{"compound": "polar orthorhombic (Pca21) ZrO2 with Zn on 6.25% of the cation sites and compensating vacancies on 3.12% of the O sites", "system": "stress-free, one quasi-random Zr30Zn2O62 cell", "method": "DFT-LDA", "mean static permittivity (at fixed strain)": 27.1, "static permittivity along the long axis a (at fixed strain)": 21.3, "static permittivity along b (at fixed strain)": 26.6, "static permittivity along the polar axis c (at fixed strain)": 33.6}
{"compound": "Ba/Ta co-substituted Pca2₁ Hf0.5Zr0.5O2 (Ba on 6.25% of cation sites, Ta on 12.5% of cation sites)", "system": "stress-free, one quasi-random Hf13Zr13Ta4Ba2O64 cell", "method": "DFT (PBEsol)", "mean static permittivity (at fixed strain)": 26.9, "static permittivity along the long axis a (at fixed strain)": 23.9, "static permittivity along b (at fixed strain)": 29.9, "static permittivity along the polar axis c (at fixed strain)": 26.8}